{"compound": "aluminum on the gallium site near the interface of a-Al2O3 on a-InGaZnO4", "system": "2.2 Å into the a-InGaZnO4 from interface 1", "method": "HSE", "remark": "one site in one model; a metastable level; includes a wider rearrangement of the stack; this method missed its lab check", "transition level above valence band of amorphous InGaZnO4 (+2/+1) [eV]": 1.88, "transition level above valence band of amorphous InGaZnO4 (+1/0) [eV]": 0.89}
{"compound": "defect complex of an oxygen vacancy and an added nitrogen atom near the a-SiO2/a-InGaZnO4 heterointerface", "system": "0.7 Å into the a-InGaZnO4 from interface 2", "method": "HSE", "remark": "one site in one model; the glass itself may hold the carrier; includes a wider rearrangement of the stack; its depth differs with its charge; this method missed its lab check", "transition level above valence band of amorphous InGaZnO4 (+3/+2) [eV]": 0.42}